Computed values

With PET-OMAD-S (machine-learned potential), we obtain for monoclinic K4AgAlSn2 (#12) (remark: without LO-TO splitting) a highest phonon wavenumber at q = 0 (without LO–TO splitting) of 364 1/cm.
Calculations on trigonal Sn3STe2 (#164) (-2% axial strain in the [0001] direction) with PBEsol (remark: without LO-TO splitting) yield a highest phonon wavenumber at q = 0 (without LO–TO splitting) of 180 1/cm.